{"compound": "Ir2Co4Ni", "space_group": "Imm2", "method": "PBEsol+DMFT", "largest lasting magnetic moment of any d shell in the paramagnetic regime [μB]": 1.019, "largest instantaneous d-electron local moment [μB]": 1.690, "mass enhancement factor": 2.102}
{"compound": "PtNi2", "system": "thin (010)-oriented layer, ca. 11 Å thick, outermost nickel exchanged for cobalt", "method": "PBEsol+DMFT", "largest lasting magnetic moment of any d shell in the paramagnetic regime [μB]": 1.801, "largest instantaneous d-electron local moment [μB]": 1.970}
{"compound": "FePt", "space_group": "C2/m", "system": "(100) slab, 4.3 Å thick film", "method": "PBEsol+DMFT", "largest lasting magnetic moment of any d shell in the paramagnetic regime [μB]": 2.793, "largest instantaneous d-electron local moment [μB]": 2.949}
{"compound": "Sr2MnPt7P3", "space_group": "F222", "system": "antimony-on-phosphorus substitution (SbP) (4-fold site), substitution level 1/6", "method": "PBEsol+DMFT", "largest lasting magnetic moment of any d shell in the paramagnetic regime [μB]": 4.188, "largest instantaneous d-electron local moment [μB]": 4.258}
{"compound": "IrCoGe2", "space_group": "P4/mmm", "system": "(110) slab, 4.1 Å thick film", "method": "PBEsol+DMFT", "largest lasting magnetic moment of any d shell in the paramagnetic regime [μB]": 0.927, "largest instantaneous d-electron local moment [μB]": 1.580, "mass enhancement factor": 2.331}
{"compound": "ScMnFe4", "space_group": "F-43m", "method": "PBEsol+DMFT", "largest lasting magnetic moment of any d shell in the paramagnetic regime [μB]": 3.715, "largest instantaneous d-electron local moment [μB]": 3.838}
{"compound": "Ba4Rh2AgAuN2", "space_group": "I4/mmm", "method": "PBEsol+DMFT", "largest lasting magnetic moment of any d shell in the paramagnetic regime [μB]": 0.058, "largest instantaneous d-electron local moment [μB]": 1.183, "mass enhancement factor": 1.041}
{"compound": "AgCrP2S6", "space_group": "P2/c", "system": "mercury-on-silver substitution (HgAg), substitution level 1/4", "method": "PBEsol+DMFT", "remark": "not the ground state", "largest lasting magnetic moment of any d shell in the paramagnetic regime [μB]": 3.617, "largest instantaneous d-electron local moment [μB]": 3.766}
{"compound": "HfPdZn2", "space_group": "F-43m", "system": "(110) slab, 4.4 Å thick film", "method": "PBEsol+DMFT", "largest lasting magnetic moment of any d shell in the paramagnetic regime [μB]": 0.012, "largest instantaneous d-electron local moment [μB]": 0.735, "mass enhancement factor": 1.005}
{"compound": "Pd5CdP", "space_group": "P4/mmm", "method": "PBEsol+DMFT", "largest lasting magnetic moment of any d shell in the paramagnetic regime [μB]": 0.014, "largest instantaneous d-electron local moment [μB]": 0.679}
{"compound": "CoAg2Al2", "space_group": "R3m", "method": "PBEsol+DMFT", "largest lasting magnetic moment of any d shell in the paramagnetic regime [μB]": 0.630, "largest instantaneous d-electron local moment [μB]": 1.532, "mass enhancement factor": 1.813}
{"compound": "Ruddlesden-Popper Sr3Fe2O6", "system": "(101) slab, 11.2 Å thick film", "method": "PBEsol+DMFT", "remark": "not the ground state", "largest lasting magnetic moment of any d shell in the paramagnetic regime [μB]": 4.697, "largest instantaneous d-electron local moment [μB]": 4.726}